TASK predicts that interstitial H near the interfaces of HfO2 over SiO2 on Si(001) (interface 3, second contact of SiO2 with HfO2, 2.8 Å into a-SiO2, charge +1: bonded to 1 O, charge -1: bonded to 1 Hf) (remark: one site in one model; shallow levels aren't counted) has an energetically favored charge state with E_F at the VBM of silicon of 1 e and a thermodynamically stable charge state for E_F at the Si CBM of -1 e.